First-principles data

rev-vdW-DF2 run on bilayer of H-MoSTe (S-Mo-Te from the bottom) on H-MoSTe (Te-Mo-S from the bottom) sliding from AbA BcB to AbA CaC stacking, stacking listed bottom to top, anions in uppercase (remark: not checked against measurements; sensitive to the choice of valence shells) finished: Frenkel-Kontorova shear soliton energy = 0.953 eV/nm, tensile domain wall energy γDW from the Frenkel-Kontorova model = 1.518 eV/nm, domain wall width w_tensile (FK model) = 5.67 nm
optB86b-vdW run on a bilayer of MoSSe (S-Mo-Se from the bottom) on MoSSe (Se-Mo-S from the bottom) sliding from AbA BcB to AbA CaC stacking, under a vertical pressure of 2 GPa, sites lettered from the bottom, anions in capitals (remark: not checked against measurements; sensitive to the choice of valence shells) finished: Frenkel-Kontorova shear soliton energy = 1.239 eV/nm, tensile domain wall energy γDW from the Frenkel-Kontorova model = 1.989 eV/nm, domain wall width w_tensile (FK model) = 4.61 nm
rev-vdW-DF2 run on parallel bilayer of MoSi2N4 sliding from AbBcBbA BcCaCcB to AbBcBbA CaAbAaC stacking, biaxially strained by -4%, stacking written from the bottom layer up, anion sites capitalized (remark: not checked against measurements) finished: Frenkel-Kontorova shear soliton energy = 1.389 eV/nm, tensile domain wall energy γDW from the Frenkel-Kontorova model = 2.420 eV/nm, domain wall width w_tensile (FK model) = 14.89 nm
optB86b-vdW run on WSSe bilayer on the AbA BcB-to-AbA CaC sliding path, upper layer Se-W-S and lower layer S-W-Se (bottom to top), biaxially strained by +2%, stacking written from the bottom layer up, anion sites capitalized (remark: not checked against measurements; sensitive to the choice of valence shells) finished: Frenkel-Kontorova shear soliton energy = 0.885 eV/nm, tensile domain wall energy γDW from the Frenkel-Kontorova model = 1.398 eV/nm, domain wall width w_tensile (FK model) = 6.42 nm
r2SCAN+rVV10 run on untwisted (0°) bilayer GaS under in-plane interlayer translation from AbbA BccB to AbbA CaaC, under a normal load of 1 GPa, stacking sequence read from the bottom, uppercase = anion (remark: not checked against measurements) finished: Frenkel-Kontorova shear soliton energy = 0.899 eV/nm, tensile domain wall energy γDW from the Frenkel-Kontorova model = 1.454 eV/nm, domain wall width w_tensile (FK model) = 5.90 nm
DFT-LDA run on an antiparallel bilayer of GeI2 sliding from AbC AcB to AbC BaC stacking, sites lettered from the bottom, anions in capitals (remark: not checked against measurements) finished: Frenkel-Kontorova shear soliton energy = 0.453 eV/nm, tensile domain wall energy γDW from the Frenkel-Kontorova model = 0.740 eV/nm, domain wall width w_tensile (FK model) = 4.60 nm